Crystal	Case	Method	Remark	Result
the gas-phase dissociative ionization e⁻ + SnF2Br → SnFBr + F⁺ + 2 e⁻	-	B2GP-PLYP-D3(BJ)//ωB97X-D3(BJ)	not checked against measurements	thermochemical threshold energy at 0 K 20.10 eV
amorphous Ta$_{2}$N with one added La atom	optimized from starting points in the largest free-volume pockets, avg. over sites	DFT-r2SCAN	a learned potential made the glass	Bader charge of La (at rest) 1.16 e; Bader volume of La (at rest) 19.3 Å³; magnetic moment of La (at rest) 0.0 μB; distance from La to its nearest atom (at rest) 2.46 Å
dissociation of adsorbed CH$_{3}$N into adsorbed CH$_{3}$ and N on the Al/Co-terminated CoAl(110) surface	-	rev-vdW-DF2	-	C-N distance in the transition state (breaking bond) 2.00 Å; magnitude of the transition state's imaginary frequency (rigid slab) 545 cm-1; net Bader charge on the adsorbate in the transition state -1.46 e; zero-point correction to the forward barrier -0.10 eV
SiO$_{2}$ with an amorphous structure	one NO molecule	transition-state theory on r²SCAN on r²SCAN+rVV10 geometries	not checked against measurements; a learned potential made the glass; the search can miss sites where the gas takes an electron or reacts; uncertain by an order of magnitude or more; a real film may be far more permeable	log10 of the permeability in mol/(m s Pa) (dilute gas, 25 °C, median over 5 cells) -29.5; log10 of the permeability in mol/(m s Pa) (dilute gas, 200 °C, median over 5 cells) -24.3; log10 of the permeability in mol/(m s Pa) (dilute gas, 400 °C, median over 5 cells) -21.6; log10 of the permeability in mol/(m s Pa) (dilute gas, 900 °C, median over 5 cells) -18.7